{"compound": "initially bare bixbyite Y2O3(111) after replacing 3.1 O per nm² with S", "system": "in-plane supercell area: 1.94 nm2", "method": "rev-vdW-DF2//r2SCAN+rVV10", "shift of the vacuum level from the unmodified surface, relative to the potential deep in the slab [eV]": 1.70}
{"compound": "surface obtained from bare a-InGaZnO4 by exchanging 7.7 O per nm² for 2 Cl apiece", "system": "in-plane supercell area: 1.16 nm2", "method": "r2SCAN+rVV10", "remark": "a rebuilt layer, which a real surface needn't reach; one patch of a glass that a learned potential made", "shift of the vacuum level from the unmodified surface, relative to the potential deep in the slab [eV]": 1.84}
{"compound": "Si(111):H with one H on every top-layer Si atom, after uptake of 1.7 HCl per nm²", "system": "in-plane supercell area: 1.15 nm2", "method": "rev-vdW-DF2//r2SCAN+rVV10", "remark": "a rebuilt layer, which a real surface needn't reach; r2SCAN+rVV10 missed its lab check on level shifts", "shift of the vacuum level from the unmodified surface, relative to the potential deep in the slab [eV]": 0.27}
{"compound": "H-capped 4H-SiC(000-1) with 6.1 H per nm² swapped for F (one H on every top C before exchange)", "system": "in-plane supercell area: 0.98 nm2", "method": "HSE06//r2SCAN+rVV10", "remark": "a rebuilt layer, which a real surface needn't reach; on the hexagonally stacked one of this polytype's two terraces; r2SCAN+rVV10 missed its lab check on level shifts", "shift of the vacuum level from the unmodified surface, relative to the potential deep in the slab [eV]": 2.36}
{"compound": "Br-exchanged β-Si3N4(10-10) (initially 4.5 NH2 and 4.5 NH per nm², 4.5 NH2 per nm² replaced by Br)", "system": "in-plane supercell area: 1.32 nm2", "method": "RPBE//r2SCAN+rVV10", "shift of the vacuum level from the unmodified surface, relative to the potential deep in the slab [eV]": 1.62}
{"compound": "AlN(0001) surface precovered with 3/4 ML NH2 and 1/4 ML NH3 atop Al, with 2.0 HF per nm² then adsorbed", "system": "in-plane supercell area: 1.00 nm2", "method": "HSE06//r2SCAN+rVV10", "remark": "the polar slab has an unscreened field", "shift of the vacuum level from the unmodified surface, relative to the potential deep in the slab [eV]": 0.03}